Computed values

Bi4P2S3 (P-3m1), on the lattice of Bi4As2S3 / HSE06+D3 / calculated bandgap 1.05 eV
Cd4Mg3Se2Te5 (R3m), on the lattice of Hg4Mg3Se2Te5 / DFT-r2SCAN / calculated bandgap 1.11 eV
Cu3NbSe3Te (R3m) / HISS / calculated bandgap 2.13 eV
tungsten aluminum carbide W2AlC (P6_3/mmc), -2.25% biaxial strain parallel to (10-10), zero out-of-plane strain / DFT-HSE06 / calculated bandgap 0.00 eV